Computed values

Compound  Case  Theory  Remark  Shortest bond from adsorbate N to surface Ta [Å]
NH3 adsorbed on bare cubic TaN(100), distorted  coverage 0.65 per nm², intact  vdW-DF2  the thin slab distorts; the surface is metastable, as it has a lower form  2.34